compound  system  theory  remark  result
H/Si<sub>0.5</sub>Ge<sub>0.5</sub>(100)-(2×1) with two H per dimer, one on each atom  surface Si atom (bonded to Si and 2 Ge, and to Si of the adsorbate; 0.1 Å below the adsorbate-free surface's top heavy atom) beside the adsorbed product of the step Si-H* + Si2Cl6 → Si-Si(SiCl3)Cl2* + HCl (SiCl3 = trichlorosilyl), adsorbed at an areal density of 0.82/nm²  PBEsol ΔSCF on r2SCAN+rVV10 geometries  its lab check passed, but had no case like this; one random arrangement of the alloy; the product may have lower forms  E<sub>B</sub>(Si 2p3/2) (adsorbate-free surface E<sub>vac</sub> = 0, calibrated to one experimental line) 104.20 eV; Si 2p3/2 BE shift from the substrate signal 0.12 eV
clean β-Si<sub>3</sub>N<sub>4</sub>(0001) slab  surface Si atom (bonded to 3 N, and to N of the adsorbate; 0.2 Å below the adsorbate-free surface's top heavy atom; Si-N 1.73 to 1.76 Å, Si-adsorbate N 1.85 Å) beside intact adsorbed Ta(NMe2)5, adsorbed at an areal density of 0.67/nm²  PBEsol ΔSCF on r2SCAN+rVV10 geometries  its lab check passed, but had no case like this; the surface is metastable, as it has a lower form; at best metastable, as a reacted form is lower  E<sub>B</sub>(Si 2p3/2) (adsorbate-free surface E<sub>vac</sub> = 0, calibrated to one experimental line) 107.29 eV; Si 2p3/2 BE shift from the substrate signal 0.56 eV
CH<sub>3</sub>-terminated amorphous SiO<sub>2</sub> (4.1 Si-CH<sub>3</sub> nm⁻²)  surface Si atom (bonded to 2 O and C, and to O of the adsorbate; 0.4 Å below the adsorbate-free surface's top heavy atom) beside reacted Hf(OiPr)4 (split into C9H21HfO3 (on O) and C3H7O (on Si)), adsorbed at an areal density of 0.34/nm²  r2SCAN ΔSCF on r2SCAN+rVV10 geometries  its lab check passed, but had no case like this; one small patch, and a learned potential made the glass; other products may be lower  E<sub>B</sub>(Si 2p3/2) (adsorbate-free surface E<sub>vac</sub> = 0, calibrated to one experimental line) 107.38 eV; Si 2p3/2 BE shift from the substrate signal -0.71 eV; initial-state contribution to the Si 2p3/2 core-level shift relative to the substrate peak -0.58 eV; Si 2p3/2 final-state shift vs. the substrate line -0.13 eV